Simulation summary

BaCaCuAg in Amm2, in the BaCaAuAg lattice
functional: vdW-DF2
density of electronic states g(E) within roughly 0.2 eV on either side of the Fermi level: 0.659 states/eV per atom
average band velocity magnitude at EF: 4.166 10⁵ m/s

ZrS2 in Fd-3m
functional: r2SCAN meta-GGA
density: 3.607 g/cm^3
⟨dNN⟩: 2.571 Å
cell length a: 10.46 Å
mean interatomic distance between zirconium and its 6 nearest neighbouring atoms: 2.571 Å
experiment: ZrS2 (C6 (CdI2 type), P-3m1): density 3.87 g/cm³ (298 K)